Computed values

* alpha-MoTe$_{2}$, point defect Zn$_\text{i}$: r²SCAN+rVV10 with HSE06 band edges (remark: a lower state may be missing) (+2/+1) level relative to the valence band maximum 0.49 eV, (+2/+1) level's depth below the conduction band minimum 0.70 eV, (+1/0) level relative to the valence band maximum 0.90 eV, (+1/0) level's depth below the conduction band minimum 0.29 eV
* reactant complex of the gas-phase oxidative addition Ru(dmbd)(CO)2 + HI → RuH(dmbd)I(CO)2, singlet; dmbd: 2,3-dimethylbutadiene: ωB97X-D3(BJ) d(I–H) for the bond broken by the reaction 1.62 Å, Mayer bond order (MBO) of the I–H bond cleaved during the reaction 0.95, r(Ru–I) for the bond made in the reaction 2.68 Å, Ru-I Mayer bond order (bond formed by the reaction) 0.55, r(Ru–H) for the bond made in the reaction 3.48 Å, Ru-H Mayer bond order (bond formed by the reaction) 0.00
* OOH* → OH* + O* on Cu(111): r²SCAN+rVV10//rev-vdW-DF2 (remark: not checked against measurements) surface reaction energy ΔE, each adsorbate in its own cell -2.94 eV
* CH$_{3}$CHCH$_{2}$* → CH$_{3}$CHCH* + H* on Mo(110): r²SCAN+rVV10//rev-vdW-DF2 (remark: not checked against measurements) surface reaction energy ΔE, each adsorbate in its own cell -0.56 eV
* a-InGaZnO$_{4}$ obtained at a quenching rate of 270 K ps⁻¹, O atom (bonded to 1 Ga and 3 Zn; 2.98 Å from the defect) at interstitial H (charge -1; as H on metal; nearest metals Zn at 1.7 Å, In at 1.8 Å, Zn at 2.9 Å, Ga at 3.2 Å and In at 3.4 Å): r2SCAN (remark: such values missed their lab check; a learned potential made the glass; usually not the lowest form at this charge; includes a lasting rearrangement of the glass; the sign means little, as η is near 1) oxygen-17 quadrupolar coupling C_Q 2.80 MHz, η$_{Q}$ 0.92
* a free-standing (0001) film of 8 cation layers cut from layered hexagonal (P63/mmc) AlN, indexed on a 3.3 × 3.3 × 4.1 Å cell, bare: r²SCAN+rVV10 (remark: not checked against measurements; the k-mesh can miss a band edge) ionisation energy (mean of both faces) 5.39 eV, E$_{ea}$ averaged over the two sides 1.54 eV, calculated energy gap (counting any surface states) 3.84 eV
* amorphous Si$_{3}$N$_{4}$ with 4.3 NH$_{2}$ and 4.3 NH per 100 Å² of surface, reaction N-H* + Ru(EtCp)2 → N-Ru(EtCp)* + EtCpH (Ru(EtCp)2 = bis(ethylcyclopentadienyl)ruthenium) at a full inhibitor layer of pivalic acid (bound by tBuCOOH + NH2* → C5H9O2* + NH3; 3.4 per nm²), less one molecule per cell,, lateral cell area: 1.16 nm²: HSE06-D3(BJ)//r²SCAN+rVV10 (remark: not checked against measurements; its edge-sharing tetrahedra may be unusually reactive; one patch of a glass that a learned potential made; the slab has a lower form) E(adsorbed products) − E(separated reactants) 2.91 eV, E(separated products) − E(separated reactants) 2.36 eV
* amorphous InGaZnO_x (In/Ga/Zn molar ratio 10/1/1), In atom (with a share of the trapped electrons; neighbours O at 2.10, 2.15 and 2.15 Å; nearest metal In at 2.74 Å; 2.76 Å from the defect) at interstitial H (charge -1; as a hydroxyl; nearest metals In at 2.6 Å, Zn at 2.6 Å, In at 2.7 Å, In at 2.8 Å and Zn at 2.9 Å): LAK on r²SCAN geometries (remark: such values missed their lab check, which had only other elements; a learned potential made the glass; it may ionize in a larger cell; metals trap two of the electrons, and in HSE06 such forms are almost never as stable as charge +1) ¹¹⁵In C_Q 277 MHz, η$_{Q}$ 0.71
* wurtzite GaN with Zn on 4.17% of the cation sites and Sn on 4.17% of the cation sites, stress-free, one quasi-random Ga44Zn2Sn2N48 cell: r²SCAN+rVV10 (remark: not checked against measurements) square of the thickness-mode electromechanical coupling factor k$_{t}$ 1.8 %
* orthorhombic Ba$_{3}$Al$_{2}$Sn$_{2}$ intermetallic [Immm, No. 71], r²SCAN geometry, a < b < c setting: LAK + Boltzmann transport with a constant relaxation time (remark: the same calculation in r2SCAN missed its lab check on Hall coefficients for a constant mean free path; the mean Hall coefficient's sign depends on the scattering that is assumed; so anisotropic that a polycrystal's value can lie far from the mean) weak-field ordinary Hall coefficient at 295 K with the magnetic field along the a axis 32.1 ×10⁻¹⁰ m³/C, ordinary Hall effect (OHE) coefficient in a weak b-axis magnetic field at 295 K (negative for electrons) -14.8 ×10⁻¹⁰ m³/C, low-field ordinary Hall coeff. (295 K, B ∥ c, n-type negative) 8.65 ×10⁻¹⁰ m³/C, direction-averaged ordinary low-field Hall coefficient R$_{H}$ at 295 K (negative for electrons) 8.66 ×10⁻¹⁰ m³/C
* gaseous Si(OEt)4, name: tetraethoxysilane (TEOS): ωB97M-V//ωB97X-D3(BJ) O 2p character of the vertically ionized orbital 74 %, C 2p character of the vertically ionized orbital 17 %, H 1s character of the vertically ionized orbital 7 %, root-mean-square radius of the orbital emptied on vertical ionisation 2.0 Å
* h-BN [P63/mmc], C on N's site next to interstitial H, at the measured lattice, charge 0, C3v symmetry, local vibrational mode: the only one, mainly a stretch of C-H: PBEsol ω$_{harm}$ 2854 1/cm
* amorphous ternary oxide containing indium and gallium in a mole ratio of 1 to 2, O atom (bonded to 1 In and 3 Ga; to 1 In and 2 Ga without the defect; 3.75 Å from the defect) at an O vacancy (charge +2; the missing O was bonded to 2 In and 2 Ga; nearest metals In at 2.1 Å, Ga at 2.4 Å, Ga at 2.5 Å, In at 2.5 Å and Ga at 3.6 Å): r2SCAN (remark: not checked against measurements; a learned potential made the glass; without the cell's charged background, about 0.2 eV higher per unit of positive charge; with the core hole its sign may differ) O 1s XPS binding energy shift (initial-state approximation) referenced to the mean of all O sites in the defect-free film -0.38 eV, initial-state O 1s core-level binding energy shift relative to the same atom in the defect-free structure 0.01 eV
* amorphous InGaZnO_x (In/Ga/Zn molar ratio 2/1/2), O atom (neighbours In at 2.03 Å (which has 4 O), In at 2.12 Å (5 O), In at 2.25 Å (5 O), In at 2.30 Å (6 O); 1.85 Å from the defect) at an O vacancy (charge +2; the missing O was bonded to 2 In and 1 Zn; nearest metals In at 2.3 Å, In at 2.4 Å, Zn at 2.8 Å, In at 2.8 Å and In at 3.1 Å): r²SCAN with half a core hole (remark: such values missed their lab check; a learned potential made the glass) O K-edge absorption onset shift relative to the same atom without the defect 0.18 eV, ΔE$_{centroid}$ (O K-edge XAS, relative to the same atom without the defect) 0.04 eV
* amorphous Al$_{2}$O$_{3}$ surface with an OH density of 7.2 nm⁻², reaction [C2H3O2]* + WF6 → F* + [C2H3O2]WF5* at a full inhibitor layer of acetic acid (bound by AcOH + OH* → C2H3O2* + H2O; 5.4 per nm²), less one molecule per cell,, lateral cell area: 1.11 nm²: HSE06-D3(BJ)//r²SCAN+rVV10 (remark: not checked against measurements; one patch of a glass that a learned potential made; the reference layer relaxed to a lower form; the slab has a lower form) transition-state energy relative to the separated reactants 0.22 eV, activation energy E$_{a}$ referenced to the adsorbed state 0.80 eV, E(adsorbed products) − E(separated reactants) -0.03 eV
* gaseous BH(NEt2), name: (diethylamido)hydridoboron: CCSD(T)//ωB97X-D3(BJ) (remark: not checked against measurements) vertical IE 7.33 eV, adiabatic ionisation energy 6.07 eV
* regular Hf-O bond near the interface of orthorhombic Hf0.5Zr0.5O2(100) on amorphous SiO2, 0.2 Å into the orthorhombic Hf0.5Zr0.5O2 from interface 1, total charge 0, reaction: Hf-O + H2 → Hf-H + H-O: r²SCAN+rVV10 (remark: one path at one site in one model; not checked against measurements) energy barrier from the initial state to the transition state 2.44 eV, E$_{a}$,rev 1.91 eV, reaction energy, ΔE 0.54 eV
* amorphous ternary oxide containing indium and zinc in a mole ratio of 1 to 1, O atom (bonded to 1 In and 2 Zn; to 2 In and 2 Zn without the defect; 3.45 Å from the defect) at an O vacancy (charge +2; the missing O was bonded to 4 In; nearest metals In at 2.3 Å, In at 2.3 Å, In at 2.3 Å, In at 2.5 Å and In at 3.3 Å): LAK on r²SCAN geometries (remark: such values missed their lab check; a learned potential made the glass; the structure isn't a minimum in HSE06; includes a lasting rearrangement of the glass) oxygen-17 quadrupolar coupling C_Q 3.79 MHz
* e + CH$_{2}$=NH → H$_{2}$CN + H+ + 2e (dissociative ionization, gas phase), parent molecule: methanimine: CCSD(T)//ωB97X-D3(BJ) thermodynamic energy threshold E$_{thr}$ at 0 K 17.31 eV
* a shorted capacitor of tetragonal (P4mm) PbTiO3 (001) between Rh(001) electrodes, 17 cation planes thick, ending in TiO2, fcc Rh strained to fit the film, abrupt single-domain model: PBEsol on r²SCAN+rVV10 geometries (remark: not checked against measurements; carriers spilled into the film in r2SCAN+rVV10, so barriers and fields reflect a pinned band edge, not the interface) out-of-plane electric field in the film (negative when opposite to the polarization) -2.5 MV/cm
* perovskite SrTiO3 with 1 Bi for Sr and 1 Li for Sr in 4 formula units, lowest arrangement found, stress-free, space group Pm, pseudocubic axes a ≤ b ≤ c, single domain at 0 K and fixed strain: LDA (remark: the same calculation in r2SCAN+rVV10 missed its lab check; the cell is polar, so this may be a frozen ferroelectric's response; omits the quantum motion that keeps real SrTiO3 non-polar) differential permittivity along a averaged over fields from −1 to +1 MV/cm 96.9, field-induced polarization along a at 1 MV/cm 8.49 μC/cm2, W$_{st}$ (1 MV/cm, E ∥ a) 4.22 J/cm³
* HF$_{2}$⁻-induced splitting of Sc(OH)F(H$_{2}$O)-OSc(OH)$_{2}$(H$_{2}$O) (Sc$_{2}$O$_{3}$ model cluster) at its Sc–O bond under aqueous conditions, with 3 extra explicit water molecules and 1 M etchant, route where the new group first attaches to the metal: ωB97M-V/SMD//B3LYP-D4 (remark: this method missed its lab check; includes the metal's uptake of water; the metal may hold too few waters; forms with a further bridge, which can be much lower, were left out) ΔG(separated reactants → reactant complex) at 25 °C -53.0 kJ mol⁻¹, relative Gibbs energy of TS1 (Sc-F formation, 25 °C, separated reactants taken as zero) -47.1 kJ mol⁻¹, relative Gibbs energy of intermediate 1 (bond intact, new group other than H2O on the metal center, 25 °C, separated reactants = 0) -118.2 kJ mol⁻¹, G$_{rel}$(TS2) at 25 °C (Sc–F bond making, isolated reactants = 0) -81.8 kJ mol⁻¹, second-intermediate free energy referenced to the free reactants (bond not yet broken, entering group other than water bonded to the metal, 25 °C) -144.2 kJ mol⁻¹, Gibbs free energy of TS3 (Sc-O bond cleavage) relative to the separated reactants at 25 °C -88.4 kJ mol⁻¹
* first intermediate in the cleavage of the Ti–O bond of the TiO$_{2}$ cluster model Ti(OH)$_{2}$F-OTi(OH)$_{3}$ by HF in aqueous solution, 3 further explicit waters, etchant at 1 mol/L, a path on which the metal first binds the new group; at this point: with the bond whole and a new group other than water on the metal: B3LYP-D4/C-PCM length of the Ti–O bond to the leaving group 1.800 Å
* one Ag atom on free-standing monolayer 1T-TiS2 with one S vacancy in the upper face, where it lands from above: r²SCAN+rVV10 Bader charge of Ag -0.10 e, site-projected moment of Ag (Hirshfeld scheme) 0.00 μB, spin moment of the whole cell (N↑ − N↓) 0 μB, r$_{min}$(Ag–Ti) 2.82 Å